ReWTe3S, free-standing 2D crystal
functional: rev-vdW-DF2
density of states within about 0.2 eV of the Fermi level: 0.323 states/eV per atom